DFT results

Q: What does ωB97X-D3(BJ) give for the reactant complex for HfI4 + cyclo[OSiH2OSiH2OSiH2] → Hf(OSiH2OSiH2OSiH2I)I3 in the gas phase (singlet; second reactant: a molecular model of a siloxane ring of three Si; surface modeled: silica)?
A: The entropy at 298 K and 1 bar relative to the separated reactants is -160.0 J/(mol K) and the total Hirshfeld charge on the first reactant's atoms is -0.04 e.

Q: What does ωB97X-D3(BJ) give for the reactant complex of the gas-phase reaction Si(OCH3)3(CH2CH2CH3) + cyclo[NHSiH2NHSiH2] → Si(OCH3)2(CH2CH2CH3)(cyclo[NSiH2NHSiH2]) + CH3OH (singlet; second reactant: a molecular model of a silazane ring of two Si; surface modeled: silicon nitride) (remark: a structure keeps a stray imaginary mode)?
A: The entropy at 298 K and 1 bar relative to the separated reactants is -154.7 J/(mol K).

Task: estimate the ωB97X-D3(BJ) result for the entrance-channel complex of the gas-phase AlH(CH3)2 + SiH2Cl2 → Al(CH3)2Cl + SiH3Cl exchange reaction (in the singlet electronic state).
Answer: entropy at 298 K and 1 bar relative to the separated reactants -151.3 J/(mol K) and total Hirshfeld charge on the first reactant's atoms -0.13 e

Q: What does ωB97X-D3(BJ) give for the entrance-channel complex of the gas-phase HfCl4 + SiH(CH3)3 → HfHCl3 + SiCl(CH3)3 exchange reaction (in the singlet electronic state)?
A: The entropy at 298 K and 1 bar relative to the separated reactants is -141.3 J/(mol K) and the total Hirshfeld charge on the first reactant's atoms is -0.12 e.

Q: What does ωB97X-D3(BJ) give for the reactant complex for WCl5 + cyclo[CH2SiH2CH2SiH2] → W(CH2SiH2CH2SiH2Cl)Cl4 in the gas phase (doublet; second reactant: a molecular model of a carbosilane ring of two Si; surface modeled: a low-k organosilicate)?
A: The entropy at 298 K and 1 bar relative to the separated reactants is -169.4 J/(mol K), the W-Si distance (additional bond between the two reactants) is 3.24 Å, the W-Si Mayer bond order (additional bond between the two reactants) is 0.17, the W-H distance (additional bond between the two reactants) is 1.94 Å, the W-H Mayer bond order (additional bond between the two reactants) is 0.30 and the total Hirshfeld charge on the first reactant's atoms is -0.10 e.

Q: What does ωB97X-D3(BJ) give for a ligand-transfer intermediate in the gas-phase reaction WF6 + Al(CH3)2Cl → WClF5 + Al(CH3)2F (singlet state, old and new bonds both present)?
A: The entropy at 298 K and 1 bar relative to the separated reactants is -168.7 J/(mol K) and the total Hirshfeld charge on the first reactant's atoms is -0.04 e.

Q: What does ωB97X-D3(BJ) give for the WCl4I···AlClI2 product complex formed by gas-phase ligand exchange between WCl5 and AlI3 (multiplicity: doublet)?
A: The entropy at 298 K and 1 bar relative to the separated reactants is -181.7 J/(mol K), the Cl-Al distance (additional bond between the two reactants) is 2.23 Å, the Cl-Al Mayer bond order (additional bond between the two reactants) is 0.76, the total Hirshfeld charge on the first reactant's atoms is 0.06 e and the net spin population on the first reactant's atoms is 0.89.

Task: estimate the ωB97X-D3(BJ) result for the reactant complex of the gas-phase abstraction Ir(EtCp)(chd) + OH → Ir(cyclo[C(CH2CH2)CHCHCHCH])(chd) + H2O (doublet; chd: 1,3-cyclohexadiene).
Answer: entropy at 298 K and 1 bar relative to the separated reactants -135.7 J/(mol K), Ir-O distance (additional bond between the two reactants) 2.07 Å, Ir-O Mayer bond order (additional bond between the two reactants) 0.80, total Hirshfeld charge on the first reactant's atoms 0.28 e and net spin population on the first reactant's atoms 0.90

Q: What does ωB97X-D3(BJ) give for the reactant complex of the gas-phase reaction Al(CH3)3 + Si(NH2)(OSiH3)3 → Al(NHSi(OSiH3)3)(CH3)2 + CH4 (singlet; second reactant: a molecular model of an amino group on oxide; surface modeled: silicon oxynitride)?
A: The entropy at 298 K and 1 bar relative to the separated reactants is -193.6 J/(mol K) and the total Hirshfeld charge on the first reactant's atoms is -0.27 e.

Task: estimate the ωB97X-D3(BJ) result for an intermediate of the gas-phase reaction MoOF4 + Si(NH2)3 → MoF4 + Si(O)(NH2)3 (doublet, with both the old and the new bonds; second reactant: a molecular model of a K centre, which is a threefold Si with an unpaired electron; surface modeled: silicon nitride).
Answer: entropy at 298 K and 1 bar relative to the separated reactants -146.9 J/(mol K), total Hirshfeld charge on the first reactant's atoms -0.35 e and net spin population on the first reactant's atoms 1.00

Q: What does ωB97X-D3(BJ) give for the pre-reactive complex of the abstraction Zn(C2H5)2 + CH3 → Zn(CH3CH)(C2H5) + CH4 in the gas phase (multiplicity: doublet)?
A: The entropy at 298 K and 1 bar relative to the separated reactants is -127.8 J/(mol K), the Zn-C distance (additional bond between the two reactants) is 2.55 Å, the Zn-C Mayer bond order (additional bond between the two reactants) is 0.25, the total Hirshfeld charge on the first reactant's atoms is -0.07 e and the net spin population on the first reactant's atoms is 0.17.

Task: estimate the ωB97X-D3(BJ) result for the product complex of the gas-phase abstraction WO2Cl2 + H → WO2Cl + HCl (doublet).
Answer: entropy at 298 K and 1 bar relative to the separated reactants -77.8 J/(mol K), total Hirshfeld charge on the first reactant's atoms -0.16 e and net spin population on the first reactant's atoms 0.98

Q: What does ωB97X-D3(BJ) give for the reactant complex of the gas-phase reaction Hf(CH3)2Cp2 + Si(OH)(OSiH3)3 → Hf(CH3)Cp2(OH) + Si(CH3)(OSiH3)3 (singlet; second reactant: a molecular model of a lone silanol; surface modeled: silica)?
A: The entropy at 298 K and 1 bar relative to the separated reactants is -195.8 J/(mol K) and the total Hirshfeld charge on the first reactant's atoms is 0.05 e.

Task: estimate the ωB97X-D3(BJ) result for the product complex of the gas-phase ligand exchange Rh(acac)(cod) + Al(CH3)3 → Rh(CH3)(cod) + Al(acac)(CH3)2 (singlet; acac: acetylacetonate, cod: 1,5-cyclooctadiene).
Answer: entropy at 298 K and 1 bar relative to the separated reactants -206.2 J/(mol K), Rh-Al distance (additional bond between the two reactants) 2.38 Å, Rh-Al Mayer bond order (additional bond between the two reactants) 0.57, Rh-C distance (additional bond between the two reactants) 2.11 Å, Rh-C Mayer bond order (additional bond between the two reactants) 0.74 and total Hirshfeld charge on the first reactant's atoms 0.19 e

Task: estimate the ωB97X-D3(BJ) result for the pre-reaction complex of the gas-phase addition MoOCl4 + BH3 → MoH(BH2O)Cl4 (in the singlet electronic state).
Answer: entropy at 298 K and 1 bar relative to the separated reactants -142.1 J/(mol K), Mo-B distance (additional bond between the two reactants) 2.69 Å, Mo-B Mayer bond order (additional bond between the two reactants) 0.21, Cl-B distance (additional bond between the two reactants) 1.86 Å, Cl-B Mayer bond order (additional bond between the two reactants) 0.82 and total Hirshfeld charge on the first reactant's atoms 0.12 e

Q: What does ωB97X-D3(BJ) give for the reactant complex of the gas-phase oxidative addition Pt(CH3)2(CO) + Si2H6 → Pt(SiH3)2(CH3)2(CO) (singlet)?
A: The entropy at 298 K and 1 bar relative to the separated reactants is -168.1 J/(mol K), the Pt-H distance (additional bond between the two reactants) is 1.70 Å, the Pt-H Mayer bond order (additional bond between the two reactants) is 0.40 and the total Hirshfeld charge on the first reactant's atoms is 0.03 e.

Q: What does ωB97X-D3(BJ) give for the pre-reaction complex of the gas-phase oxidative addition RhCl3 + HI → RhHCl3I (in the singlet electronic state) (remark: a ground state's spin is unsure)?
A: The entropy at 298 K and 1 bar relative to the separated reactants is -123.9 J/(mol K).

Task: estimate the ωB97X-D3(BJ) result for the complex formed between MoO2Br2 and Si(NH2)4 prior to their gas-phase reaction to MoO(NHSi(NH2)3)(OH)Br2 (singlet; second reactant: a molecular model of an amino group; surface modeled: silicon nitride).
Answer: entropy at 298 K and 1 bar relative to the separated reactants -186.4 J/(mol K), Mo-N distance (additional bond between the two reactants) 2.39 Å, Mo-N Mayer bond order (additional bond between the two reactants) 0.34 and total Hirshfeld charge on the first reactant's atoms -0.29 e

Q: What does ωB97X-D3(BJ) give for the reactant complex of the gas-phase abstraction TiCpCl3 + H → TiCpCl2 + HCl (doublet)?
A: The entropy at 298 K and 1 bar relative to the separated reactants is -59.4 J/(mol K), the total Hirshfeld charge on the first reactant's atoms is 0.00 e and the net spin population on the first reactant's atoms is 0.01.

Task: estimate the ωB97X-D3(BJ) result for an intermediate of the gas-phase reaction Al(CH3CH(CH3)O)(CH3)2 + Si(NH2)(OSiH3)3 → Al(CH3)2(NH2) + Si(OSiH3)3(OCH(CH3)2) (singlet, with both the old and the new bonds; second reactant: a molecular model of an amino group on oxide; surface modeled: silicon oxynitride).
Answer: entropy at 298 K and 1 bar relative to the separated reactants -273.8 J/(mol K) and total Hirshfeld charge on the first reactant's atoms 0.12 e

Task: estimate the ωB97X-D3(BJ) result for the PtHF5···BH2F product complex formed by gas-phase ligand exchange between PtF6 and BH3 (on the triplet surface).
Answer: entropy at 298 K and 1 bar relative to the separated reactants -110.6 J/(mol K), F-B distance (additional bond between the two reactants) 1.60 Å, F-B Mayer bond order (additional bond between the two reactants) 0.52, total Hirshfeld charge on the first reactant's atoms -0.05 e and net spin population on the first reactant's atoms 1.92

Task: estimate the ωB97X-D3(BJ) result for the reactant complex of the gas-phase ligand exchange Ga(CH3)3 + Al(CH3)2Cl → Ga(CH3)2Cl + Al(CH3)3 (singlet).
Answer: entropy at 298 K and 1 bar relative to the separated reactants -201.0 J/(mol K), Ga-Al distance (additional bond between the two reactants) 2.55 Å, Ga-Al Mayer bond order (additional bond between the two reactants) 0.24, Ga-C distance (additional bond between the two reactants) 2.20 Å, Ga-C Mayer bond order (additional bond between the two reactants) 0.50 and total Hirshfeld charge on the first reactant's atoms 0.08 e

Task: estimate the ωB97X-D3(BJ) result for the reactant complex of the gas-phase reaction Al(CH3CH(CH3)O)(CH3)2 + Si(OCH3)(OSiH3)3 → Al(CH3CH(CH3)O)(CH3O)(CH3) + Si(CH3)(OSiH3)3 (singlet; second reactant: a molecular model of a methoxy group; surface modeled: silica).
Answer: entropy at 298 K and 1 bar relative to the separated reactants -262.8 J/(mol K) and total Hirshfeld charge on the first reactant's atoms -0.18 e

Q: What does ωB97X-D3(BJ) give for the pre-reaction complex of the gas-phase protolysis CoCl2 + HI → CoClI + HCl (quartet state)?
A: The entropy at 298 K and 1 bar relative to the separated reactants is -102.8 J/(mol K), the total Hirshfeld charge on the first reactant's atoms is -0.27 e and the net spin population on the first reactant's atoms is 2.92.

Task: estimate the ωB97X-D3(BJ) result for an intermediate of the gas-phase oxidative addition Mo(CH2CHCH2)Cp(CO) + H2 → MoH2(CH2CHCH2)Cp(CO) (singlet state, old and new bonds both present).
Answer: entropy at 298 K and 1 bar relative to the separated reactants -121.8 J/(mol K) and total Hirshfeld charge on the first reactant's atoms -0.01 e

Task: estimate the ωB97X-D3(BJ) result for the reactant complex of the gas-phase oxidative addition IrCl(CO)3 + NH3 → IrH(NH2)Cl(CO)3 (singlet).
Answer: entropy at 298 K and 1 bar relative to the separated reactants -135.8 J/(mol K) and total Hirshfeld charge on the first reactant's atoms -0.20 e

Q: What does ωB97X-D3(BJ) give for the entrance-channel complex of the gas-phase Ga(C2H5)3 + AlCl3 → Ga(C2H5)2Cl + Al(C2H5)Cl2 exchange reaction (in the singlet electronic state)?
A: The entropy at 298 K and 1 bar relative to the separated reactants is -175.5 J/(mol K), the C-Al distance (additional bond between the two reactants) is 2.35 Å, the C-Al Mayer bond order (additional bond between the two reactants) is 0.31, the H-Al distance (additional bond between the two reactants) is 2.00 Å, the H-Al Mayer bond order (additional bond between the two reactants) is 0.16 and the total Hirshfeld charge on the first reactant's atoms is 0.06 e.

Q: What does ωB97X-D3(BJ) give for an intermediate of the gas-phase ligand exchange Sc(MeCp)3 + AlH3 → ScH(MeCp)2 + AlH2(MeCp) (singlet, with both the old and the new bonds)?
A: The entropy at 298 K and 1 bar relative to the separated reactants is -154.7 J/(mol K), the Sc-Al distance (additional bond between the two reactants) is 3.32 Å, the Sc-Al Mayer bond order (additional bond between the two reactants) is 0.23 and the total Hirshfeld charge on the first reactant's atoms is 0.20 e.

Q: What does ωB97X-D3(BJ) give for the pre-reactive complex for Al(CH3)3 + Si(NH2)4 → Al(NHSi(NH2)3)(CH3)2 + CH4 (gas phase) (singlet; second reactant: a molecular model of an amino group; surface modeled: silicon nitride)?
A: The entropy at 298 K and 1 bar relative to the separated reactants is -167.6 J/(mol K) and the total Hirshfeld charge on the first reactant's atoms is -0.29 e.

Q: What does ωB97X-D3(BJ) give for the pre-reaction complex of the gas-phase addition MoO2F2 + CH3OH → MoO(CH3O)(OH)F2 (in the singlet electronic state)?
A: The entropy at 298 K and 1 bar relative to the separated reactants is -154.3 J/(mol K) and the total Hirshfeld charge on the first reactant's atoms is -0.23 e.

Q: What does ωB97X-D3(BJ) give for the reactant complex of the gas-phase ligand exchange Si(CH3)3(N(CH3)2) + AlCl3 → SiCl(CH3)2(N(CH3)2) + Al(CH3)Cl2 (singlet)?
A: The entropy at 298 K and 1 bar relative to the separated reactants is -201.5 J/(mol K), the N-Al distance (additional bond between the two reactants) is 1.98 Å, the N-Al Mayer bond order (additional bond between the two reactants) is 0.63 and the total Hirshfeld charge on the first reactant's atoms is 0.33 e.

Task: estimate the ωB97X-D3(BJ) result for a ligand-transfer intermediate in the gas-phase reaction Al(C2H5)3 + BH3 → AlH(C2H5)2 + BH2CH2CH3 (singlet state, old and new bonds both present).
Answer: entropy at 298 K and 1 bar relative to the separated reactants -165.2 J/(mol K), Al-B distance (additional bond between the two reactants) 2.15 Å, Al-B Mayer bond order (additional bond between the two reactants) 0.34 and total Hirshfeld charge on the first reactant's atoms 0.23 e